Relaxed structures from a DFT study of interstitial N in SiC (P63mc); 4H polytype

They can include metastable forms, forms that only their symmetry keeps from distorting, and reference structures, such as a clean host or a free molecule. Many lattices were held, and may come from another functional.

A supercell with the defect (36 C, 1 N and 36 Si atoms, charge -1), relaxed in r2SCAN:
73
Lattice="9.228 0 0 4.614 7.9917 0 0 0 10.0714" pbc="T T T"
Si 4.612 2.647 0.015
Si 7.698 2.647 0.006
Si 10.755 2.665 0
Si 6.144 5.312 0.006
Si 9.22 5.332 0.006
C 4.553 7.574 1.724
C 4.613 2.631 1.901
C 7.702 2.661 1.896
C 10.782 2.737 1.873
C 3.053 5.245 1.856
C 6.179 5.263 1.883
C 9.22 5.337 1.894
C 7.659 7.99 1.875
C 10.749 7.982 1.874
Si 3.04 1.771 2.527
Si 6.17 1.761 2.532
Si 4.622 4.416 2.511
Si 7.679 4.439 2.524
Si 10.774 4.461 2.513
Si 12.232 6.979 2.461
Si 6.14 7.059 2.52
Si 9.201 7.117 2.512
Si 9.268 2.105 2.701
N 0.297 0.488 2.802
C 3.052 1.786 4.426
C 6.165 1.791 4.425
C 4.615 4.44 4.411
C 7.683 4.466 4.418
C 10.786 4.488 4.41
C 6.196 7.043 4.427
C 9.229 7.126 4.406
C 12.294 7.106 4.352
C 9.23 2.008 4.573
Si 9.261 0.095 4.742
Si 6.168 0.004 5.018
Si 4.608 2.665 5.033
Si 9.228 5.349 5.03
Si 12.319 5.362 5.024
Si 7.676 7.984 5.033
Si 7.668 2.733 5.106
Si 10.79 2.744 5.103
Si 6.154 5.326 5.054
C 9.226 0.018 6.845
C 3.071 0.003 6.922
C 6.153 0.002 6.909
C 4.613 2.665 6.923
C 6.149 5.316 6.933
C 9.225 5.336 6.922
C 12.304 5.334 6.909
C 1.557 2.692 6.967
C 7.667 2.687 6.968
Si 1.515 0.889 7.528
Si 4.61 0.886 7.546
Si 7.706 0.885 7.522
Si 4.614 6.241 7.505
Si 10.769 6.22 7.544
Si 3.089 3.561 7.567
Si 6.138 3.553 7.585
Si 9.224 3.562 7.566
Si 7.68 6.218 7.553
C 1.523 0.888 9.44
C 4.606 0.878 9.439
C 7.686 0.882 9.425
C 3.081 3.535 9.448
C 4.608 6.178 9.393
C 7.68 6.211 9.447
C 10.764 6.208 9.441
C 6.148 3.533 9.468
C 9.222 3.558 9.455
Si 4.603 7.943 10.012
Si 3.077 5.306 10.052
Si 7.672 7.989 10.068
Si 10.764 7.99 10.059

A supercell with the defect (128 C, 1 N and 128 Si atoms, charge -1), relaxed in r2SCAN:
257
Lattice="12.304 0 0 6.152 10.6556 0 0 0 20.1428" pbc="T T T"
Si 4.607 2.648 0.006
Si 7.693 2.646 0.005
Si 10.778 2.649 0.009
Si 13.83 2.667 0.01
Si 9.227 5.31 0.002
Si 12.3 5.325 0.008
Si 7.689 7.96 0.01
Si 10.756 7.985 0.005
Si 13.839 7.983 0.002
Si 9.212 10.645 0.007
Si 12.295 10.646 0.001
C 6.094 10.224 1.735
C 4.603 2.648 1.894
C 7.703 2.643 1.893
C 10.773 2.689 1.897
C 13.869 2.766 1.882
C 3.084 5.325 1.881
C 6.155 5.296 1.884
C 9.231 5.307 1.886
C 12.301 5.344 1.898
C 4.575 7.874 1.858
C 7.729 7.908 1.885
C 10.76 7.989 1.891
C 13.839 7.988 1.888
C 12.291 10.649 1.885
C 15.37 10.643 1.878
C 9.202 10.652 1.881
Si 3.039 1.775 2.531
Si 6.15 1.77 2.519
Si 9.255 1.764 2.534
Si 4.614 4.427 2.519
Si 7.696 4.422 2.519
Si 10.753 4.465 2.529
Si 13.87 4.497 2.526
Si 6.164 7.075 2.511
Si 9.236 7.073 2.523
Si 12.299 7.119 2.523
Si 15.367 7.07 2.516
Si 16.842 9.62 2.464
Si 7.686 9.708 2.519
Si 10.746 9.771 2.517
Si 13.832 9.769 2.517
Si 12.347 2.12 2.703
N 0.29 0.498 2.797
C 3.056 1.788 4.427
C 6.154 1.782 4.414
C 9.248 1.793 4.427
C 4.616 4.444 4.415
C 7.694 4.443 4.415
C 10.754 4.486 4.425
C 13.868 4.499 4.423
C 6.158 7.1 4.41
C 9.235 7.101 4.418
C 12.308 7.126 4.416
C 15.391 7.121 4.411
C 7.741 9.701 4.423
C 10.772 9.78 4.41
C 13.847 9.782 4.41
C 16.908 9.759 4.352
C 12.308 2.019 4.574
Si 12.34 0.096 4.731
Si 6.154 0.005 5.033
Si 9.25 0.003 5.02
Si 4.608 2.666 5.036
Si 7.695 2.667 5.038
Si 6.153 5.331 5.035
Si 9.222 5.346 5.046
Si 3.093 5.359 5.045
Si 12.308 5.353 5.042
Si 4.629 8.013 5.024
Si 10.764 8.003 5.034
Si 13.85 8.006 5.033
Si 9.217 10.647 5.032
Si 10.745 2.74 5.109
Si 13.871 2.747 5.108
Si 7.699 7.981 5.051
C 12.307 0.028 6.845
C 3.077 0.008 6.923
C 6.154 0.008 6.924
C 9.236 0.008 6.913
C 4.616 2.672 6.928
C 7.69 2.672 6.929
C 3.087 5.344 6.934
C 6.154 5.333 6.927
C 9.222 5.338 6.937
C 12.306 5.341 6.931
C 7.69 7.99 6.936
C 10.766 8.001 6.925
C 13.846 8.002 6.923
C 16.925 8.006 6.915
C 1.564 2.698 6.975
C 10.745 2.695 6.975
Si 1.52 0.892 7.527
Si 7.697 0.892 7.547
Si 10.789 0.889 7.526
Si 6.156 8.926 7.514
Si 15.388 8.891 7.544
Si 4.61 0.893 7.551
Si 3.092 3.569 7.579
Si 6.152 3.556 7.555
Si 9.215 3.565 7.58
Si 12.305 3.566 7.57
Si 4.622 6.234 7.553
Si 7.685 6.225 7.563
Si 10.763 6.225 7.557
Si 13.847 6.226 7.555
Si 9.223 8.888 7.55
Si 12.305 8.887 7.55
C 1.536 0.893 9.44
C 4.613 0.892 9.449
C 7.69 0.891 9.446
C 10.766 0.892 9.439
C 4.616 6.224 9.449
C 6.151 8.891 9.432
C 9.227 8.884 9.447
C 12.303 8.883 9.447
C 15.38 8.884 9.443
C 3.084 3.562 9.466
C 6.151 3.555 9.452
C 9.218 3.56 9.467
C 12.303 3.56 9.461
C 7.687 6.219 9.456
C 10.763 6.22 9.453
C 13.842 6.22 9.451
Si 3.071 0.006 10.064
Si 6.152 0.004 10.068
Si 9.233 0.006 10.063
Si 12.304 0.007 10.06
Si 1.54 2.666 10.068
Si 4.617 2.667 10.076
Si 7.687 2.666 10.075
Si 10.764 2.665 10.068
Si 3.08 5.337 10.075
Si 6.151 5.332 10.072
Si 9.224 5.334 10.078
Si 12.304 5.334 10.074
Si 4.62 8.003 10.061
Si 7.684 8.001 10.062
Si 10.764 7.997 10.069
Si 13.844 7.998 10.067
C 0 0.002 11.955
C 3.075 0.001 11.957
C 6.151 0.001 11.958
C 9.228 0.001 11.955
C 1.538 2.664 11.959
C 4.615 2.663 11.964
C 7.688 2.662 11.963
C 10.765 2.664 11.96
C 6.151 5.327 11.96
C 9.228 5.33 11.964
C 12.304 5.331 11.962
C 15.38 5.331 11.962
C 4.615 7.994 11.954
C 7.689 7.994 11.955
C 10.766 7.994 11.958
C 13.842 7.994 11.957
Si 3.076 1.776 12.59
Si 6.152 1.775 12.593
Si 9.229 1.776 12.588
Si 12.305 1.776 12.587
Si 4.614 4.44 12.59
Si 7.69 4.44 12.59
Si 10.767 4.44 12.589
Si 13.842 4.44 12.588
Si 6.152 7.105 12.585
Si 9.228 7.106 12.587
Si 12.304 7.106 12.589
Si 15.381 7.107 12.586
Si 7.689 9.769 12.585
Si 10.765 9.769 12.588
Si 13.843 9.769 12.586
Si 16.92 9.77 12.584
C 3.076 1.773 14.484
C 6.153 1.773 14.485
C 9.229 1.773 14.482
C 12.305 1.772 14.482
C 4.614 4.436 14.483
C 7.692 4.436 14.482
C 10.768 4.437 14.482
C 13.841 4.437 14.482
C 6.153 7.1 14.478
C 9.23 7.1 14.48
C 12.304 7.103 14.483
C 15.378 7.101 14.478
C 7.69 9.764 14.48
C 10.765 9.766 14.483
C 13.842 9.765 14.481
C 16.918 9.764 14.479
Si 1.536 2.659 15.107
Si 4.613 2.659 15.108
Si 7.691 2.659 15.108
Si 10.767 2.66 15.105
Si 3.074 5.323 15.104
Si 6.152 5.322 15.104
Si 9.229 5.323 15.106
Si 12.303 5.325 15.107
Si 4.611 7.985 15.099
Si 7.691 7.985 15.101
Si 10.765 7.988 15.107
Si 13.841 7.988 15.106
Si 6.152 10.65 15.106
Si 9.225 10.651 15.108
Si 12.303 10.651 15.108
Si 15.38 10.651 15.105
C 1.534 2.656 16.993
C 4.612 2.654 16.993
C 7.69 2.654 16.994
C 10.766 2.656 16.99
C 3.071 5.316 16.989
C 6.152 5.314 16.987
C 9.229 5.316 16.992
C 12.302 5.322 16.994
C 4.606 7.975 16.979
C 7.692 7.976 16.982
C 10.762 7.984 16.994
C 13.839 7.984 16.992
C 6.149 10.64 16.993
C 9.222 10.648 16.996
C 12.3 10.647 16.993
C 15.377 10.646 16.99
Si 1.531 0.88 17.631
Si 4.608 0.878 17.628
Si 7.686 0.877 17.625
Si 10.761 0.88 17.622
Si 3.073 3.54 17.626
Si 6.15 3.538 17.627
Si 9.229 3.539 17.629
Si 12.301 3.545 17.627
Si 4.611 6.197 17.616
Si 7.689 6.2 17.622
Si 10.763 6.208 17.628
Si 13.839 6.207 17.626
Si 6.148 8.849 17.608
Si 9.221 8.869 17.628
Si 12.3 8.87 17.628
Si 15.378 8.868 17.622
C 1.521 0.882 19.528
C 4.603 0.874 19.517
C 7.684 0.872 19.515
C 10.761 0.877 19.508
C 3.071 3.535 19.515
C 6.15 3.529 19.519
C 9.232 3.532 19.522
C 12.299 3.55 19.518
C 4.61 6.181 19.5
C 7.689 6.187 19.51
C 10.76 6.207 19.521
C 13.839 6.205 19.519
C 6.144 8.82 19.478
C 9.217 8.867 19.518
C 12.297 8.868 19.519
C 15.378 8.863 19.513
Si 3.075 5.311 20.14
Si 6.152 5.304 20.141
Si 4.607 7.949 20.127
Si 6.139 10.591 20.096
Si 15.378 10.644 20.139

A supercell with the defect (36 C, 1 N and 36 Si atoms, charge -1), relaxed in HSE06 with r2SCAN's correction to the forces for the k-mesh:
73
Lattice="9.2062 0 0 4.6031 7.9728 0 0 0 10.0483" pbc="T T T"
Si 4.599 2.633 0.017
Si 7.678 2.635 0.007
Si 10.728 2.653 0
Si 6.127 5.293 0.006
Si 9.197 5.312 0.007
C 4.549 7.553 1.728
C 4.601 2.617 1.9
C 7.683 2.651 1.892
C 10.757 2.724 1.87
C 3.048 5.226 1.853
C 6.166 5.242 1.879
C 9.2 5.318 1.892
C 7.64 7.965 1.872
C 10.726 7.958 1.872
Si 3.034 1.763 2.524
Si 6.158 1.754 2.528
Si 4.614 4.402 2.507
Si 7.665 4.424 2.519
Si 10.752 4.447 2.509
Si 6.133 7.03 2.515
Si 12.208 6.959 2.46
Si 9.183 7.098 2.508
Si 9.248 2.101 2.699
N 0.285 0.484 2.8
C 12.272 7.09 4.345
C 3.052 1.783 4.417
C 6.158 1.788 4.417
C 4.611 4.43 4.402
C 7.672 4.456 4.409
C 10.768 4.479 4.402
C 6.187 7.027 4.416
C 9.215 7.111 4.397
C 9.216 2.005 4.566
Si 9.243 0.096 4.728
Si 6.157 0.002 5.009
Si 4.602 2.657 5.023
Si 3.088 5.348 5.014
Si 6.142 5.311 5.044
Si 9.211 5.334 5.02
Si 7.662 7.964 5.022
Si 7.652 2.725 5.097
Si 10.771 2.737 5.095
C 9.207 0.013 6.825
C 4.604 2.653 6.909
C 3.071 5.316 6.896
C 6.137 5.298 6.919
C 9.205 5.319 6.908
C 7.669 7.97 6.907
C 10.743 7.969 6.895
C 1.556 2.681 6.955
C 7.65 2.676 6.955
Si 1.51 0.879 7.512
Si 4.599 0.877 7.531
Si 7.688 0.876 7.506
Si 9.202 3.547 7.55
Si 4.602 6.221 7.488
Si 7.661 6.196 7.537
Si 10.743 6.198 7.528
Si 3.083 3.546 7.553
Si 6.122 3.537 7.57
C 1.514 0.876 9.418
C 4.59 0.866 9.419
C 7.664 0.87 9.405
C 3.069 3.517 9.429
C 6.128 3.515 9.448
C 9.195 3.541 9.435
C 4.593 6.154 9.373
C 7.657 6.187 9.427
C 10.734 6.184 9.421
Si 3.068 5.287 10.03
Si 4.591 7.918 9.992
Si 7.651 7.964 10.045
Si 10.737 7.964 10.037

A supercell with the defect (36 C, 1 N and 36 Si atoms, charge -1), relaxed in PBEsol with r2SCAN's correction to the forces for the k-mesh:
73
Lattice="9.2371 0 0 4.6185 7.9995 0 0 0 10.0796" pbc="T T T"
Si 4.613 2.642 0.019
Si 7.702 2.644 0.005
Si 6.147 5.311 0.005
Si 9.227 5.33 0.007
C 4.568 7.583 1.739
C 4.615 2.624 1.907
C 7.705 2.659 1.895
C 10.794 2.733 1.872
C 3.061 5.244 1.858
C 6.187 5.256 1.883
C 9.232 5.336 1.898
C 7.665 7.99 1.878
C 10.762 7.985 1.877
Si 3.041 1.767 2.532
Si 6.178 1.76 2.535
Si 4.63 4.416 2.515
Si 7.693 4.437 2.526
Si 10.789 4.463 2.517
Si 6.161 7.045 2.523
Si 12.247 6.982 2.469
Si 9.215 7.122 2.516
Si 9.276 2.12 2.708
N 0.285 0.49 2.813
C 3.062 1.788 4.431
C 6.179 1.794 4.431
C 4.627 4.445 4.416
C 7.698 4.471 4.421
C 10.805 4.495 4.414
C 6.208 7.05 4.43
C 9.246 7.135 4.411
C 12.314 7.115 4.36
C 9.247 2.014 4.585
Si 9.275 0.097 4.747
Si 6.178 0.002 5.024
Si 4.616 2.665 5.038
Si 3.099 5.367 5.03
Si 9.242 5.352 5.035
Si 7.688 7.991 5.037
Si 7.675 2.735 5.114
Si 10.81 2.748 5.111
Si 6.163 5.327 5.06
C 9.238 0.013 6.841
C 4.619 2.662 6.93
C 3.082 5.333 6.917
C 6.157 5.315 6.941
C 9.236 5.336 6.928
C 7.694 7.997 6.928
C 10.779 7.996 6.916
C 1.562 2.69 6.978
C 7.675 2.684 6.979
Si 1.515 0.882 7.534
Si 7.714 0.878 7.529
Si 4.618 6.243 7.511
Si 4.614 0.879 7.554
Si 6.141 3.549 7.595
Si 3.094 3.558 7.577
Si 9.233 3.558 7.572
Si 7.687 6.217 7.56
Si 10.779 6.219 7.552
C 1.519 0.879 9.446
C 4.605 0.868 9.448
C 7.69 0.873 9.433
C 4.608 6.176 9.403
C 3.08 3.529 9.459
C 6.147 3.527 9.479
C 9.225 3.552 9.463
C 7.682 6.207 9.456
C 10.769 6.204 9.451
Si 4.607 7.947 10.025
Si 10.764 2.661 10.077
Si 3.079 5.306 10.062
Si 7.676 7.99 10.076
Si 10.773 7.991 10.068
